{"compound": "OH-terminated α-cristobalite SiO₂(101) with 4.9 single Si-OH groups per nm²", "system": "band of the antisymmetric C-H stretch of CH2 bonded to two C (mixed with the antisymmetric C-H stretch of CH2 bonded to C and Si; one mode per cell) at the reacting site after the step O-H* + Si(nPr)Cl3 → O-Si(nPr)Cl2* + HCl, 1.6 nm² per periodic cell", "method": "r2SCAN+rVV10", "remark": "such values missed their lab check in r2SCAN+rVV10; the product may have lower forms", "harmonic wavenumber [cm-1]": 3059, "anharmonic wavenumber (Morse estimate) [cm-1]": 2929, "harmonic wavenumber with D in place of H [cm-1]": 2266}